| Compound | Symmetry | Case | Functional | Remark | Result |
|---|---|---|---|---|---|
| diamond cubic elemental silicon | Fd3̄m | Cl–As defect pair (Clᵢ–As_Si), M_tot = 1 μ_B at q = +1, M_tot = 0 μ_B at q = 0, metastable state at q = 0 | DFT-HSE06 | one charge is never the lowest (negative U); one vibration describes it poorly; such barriers missed their lab check, and real ones can be far lower | Marcus barrier height for electron trapping at the defect with charge +1 0.01 eV |
| amorphous-phase MgSiO₃ | - | reaction Si-O + HCl → Si-Cl + H-O of one molecule with one Si-O bond, at one Si–O bond, 1.55 Å long, picked to give a low transition state, the attacked Si bound to 4 O and the leaving O bound to 1 Si and 1 Mg at 151° to the bond, once reacted | r2SCAN+rVV10 | a learned potential made the glass; other bonds change too; the molecule falls apart with no barrier; the attacked bond doesn't fully break | Bader charge on Si at the site of attack 3.21 e; q_Bader(leaving O) -1.49 e; net Bader charge on the reacting molecule's Cl -0.80 e; transferred-H Bader charge 0.65 e |
| β-gallium sesquioxide | - | Mg–Be defect pair (Mg_Ga–Be_Ga), most stable configuration of each charge state | DD-r2SCAN | the supercell may bias an open shell's anisotropy; not checked against measurements | slope of defect formation energy vs. (001) biaxial tensile strain, charge state -1, Fermi level at VBM -12 meV/%; slope of defect formation energy vs. tensile strain, uniaxial stress along [100], charge -1, Fermi level at the valence band edge -27 meV/% |
| zirconium(IV) oxide | P4₂/nmc | tetragonal cell, [110] tension, otherwise stress-free | DFT-r2SCAN | past the first instability in r2SCAN | transverse strain ε⊥ orthogonal to [001] and the load under an applied tensile strain of 35% -8.4 %; transverse strain ε⊥ orthogonal to [001] and the load under an applied tensile strain of 37.5% -8.8 %; transverse strain ε⊥ orthogonal to [001] and the load under an applied tensile strain of 40% -9.2 %; transverse strain ε⊥ orthogonal to [001] and the load under an applied tensile strain of 42.5% -9.5 %; transverse strain ε⊥ orthogonal to [001] and the load under an applied tensile strain of 45% -9.8 %; transverse strain ε⊥ orthogonal to [001] and the load under an applied tensile strain of 47.5% -10.1 % |
| cubic lanthanum sesquioxide | - | P incorporated on the La sublattice, site 8a, first shell 6 × O at 2.45 Å on average, μi = μi(elemental) | r2SCAN with HSE06 band edges | not checked against measurements | formation energy with the Fermi level at midgap 4.08 eV; defect charge state q (EF at midgap) 2 e |
| formation of cyclo[CCCHCCH(O)CH]* and H* from cyclo[CCCHCH(O)CHCH]* on the Ir(100) facet | - | - | RPBE//rev-vdW-DF2 | not checked against measurements | ΔrE for separately adsorbed species 1.04 eV |
| reaction Al(CH3CH(CH2)CH3)(EtCp)* → Al(EtCp)* + CH3CH(CH2)CH3* on Al-terminated NiAl(100) | - | - | rev-vdW-DF2 | this method missed its lab check; an adsorbate's ring lies on the surface, and has nearly left its metal | activation energy from the adsorbed reactant 0.62 eV |
| 3C-carborundum | F4̄3m | B incorporated on the Si sublattice, N↑ − N↓ equivalent to 1 μB at q = 0 and 0 μB at q = -1 | r2SCAN + one-dimensional multiphonon theory with HSE06 coupling | such values missed their lab check badly, and real capture can be far faster | direct multiphonon-emission cross section for conduction-band electron capture at 300 K, q = 0 1e-16 cm² |